At the DFT (PBE) level, IrAg3 (space group Pnnm) shows an enthalpy of formation of 0.3 eV/atom. According to DFT-LDA, Ga2NP (space group P-4m2) has an enthalpy of formation of -0.4 eV/atom. According to SevenNet-0 (machine-learned potential), ScAlO3 (space group R32) has an enthalpy of formation of -3.2 eV/atom. At the SevenNet-l3i5 (machine-learned potential) level, CsAg3O2 (space group P-3m1) shows an enthalpy of formation of -0.4 eV/atom.